- Mo growth on Mo(110) by thermal ALD with sequential exposures to MoO₂(acetylacetonate)2 and HCHO, doses: 10 Pa for 2 s then 100 Pa for 10 s, with 5 s purges, acac: acetylacetonate: a mean-field microkinetic model on rev-vdW-DF2 (worse than guessing on published processes) (remark: this model missed its lab check; the model has no sink for the precursor's carbon, so any that stays limits growth; saturation is unsure, as dense layers rebuild the surface; no growth of Mo, with solid C favoured; that may be false, as this functional puts deposition too far uphill) net Mo growth per cycle (100 °C) 0.00 atoms/nm², net Mo growth per cycle (200 °C) 0.00 atoms/nm²